Simulation summary

HISS run on TaRuFeTl [F-43m] finished: Hill shear modulus = 123.4 GPa, Young's modulus (Voigt–Reuss–Hill average) = 314.7 GPa, elastic constant C11 = 360.9 GPa, elastic constant C12 = 169.6 GPa, elastic constant C44 = 146.2 GPa, Poisson's ratio from the Hill-averaged bulk and shear moduli = 0.275
PET-OMat-S (machine-learned potential) run on SnGeSi4N8 [I-4] finished: Hill shear modulus = 112.8 GPa, Young's modulus (Voigt–Reuss–Hill average) = 287.9 GPa, elastic constant C11 = 319.6 GPa, elastic constant C12 = 159.0 GPa, elastic constant C13 = 169.3 GPa, elastic constant C33 = 293.7 GPa